Simulation summary

Crystal; Symmetry; System; Theory; Remark; Result
(110)-oriented beta-RbCrCl₃ surface; -; 12.0 Å thick film; r2SCAN meta-GGA; not the ground state; largest spin moment on one atom 3.580 μB
CuGaSi₂O₆; R3; -; DFT (PBEsol); doubtful: the gap is so narrow that the bands may be inverted; hole mass (harmonic mean over directions) 4.059 m_e
MgHg₂SSe₂; P1; -; DFT (PBEsol); -; volume 26.7 Å³/atom
Sc-Ti-Ag compound ScTiAg₄; P4/mmm; Pd_Ag (next to 5 Ag, 4 Sc and 1 Ti), substitution level 1/16; HSE06 hybrid DFT; -; substitution energy -1.43 eV